{"compound": "the reaction Ir(acac)(CO)2* → Ir(CH3C(O)CC(CH3)O)(CO)2* + H* on Ir(211) precovered with 7.7 O per nm²", "system": "1.82 nm² cell, acac: acetylacetonate", "method": "rev-vdW-DF2", "C-H distance in the transition state (breaking bond) [Å]": 1.51, "magnitude of the transition state's imaginary frequency (rigid slab) [cm-1]": 766, "net Bader charge on the adsorbate in the transition state [e]": 0.17, "zero-point correction to the forward barrier [eV]": -0.16}